According to r2SCAN meta-GGA, monoclinic BaAlSn3 in Cm has a total magnetic moment per atom of 0.00 μB/atom.
At the r2SCAN meta-GGA level, cubic Fe9S8 in Fm-3m shows a total magnetic moment per atom of 0.00 μB/atom.
At the r²SCAN+U level, orthorhombic MnScThO5 in Pbam shows a total magnetic moment per atom of 0.00 μB/atom.
At the DFT (PBEsol) level, monoclinic CoPd2Te2 in C2 shows a total magnetic moment per atom of 0.00 μB/atom.
At the r2SCAN meta-GGA level, orthorhombic V2Mn2C3 in Cmcm shows a total magnetic moment per atom of 0.74 μB/atom.
According to r2SCAN meta-GGA, orthorhombic Hg2ZnF6 in Cmce has a total magnetic moment per atom of 0.00 μB/atom.
According to r2SCAN meta-GGA, tetragonal Ta3Ni2Ga in P4/mmm has a total magnetic moment per atom of 0.00 μB/atom.
According to HSE06 hybrid DFT, Fe3GaO6 in P-1 has a total magnetic moment per atom of 0.00 μB/atom.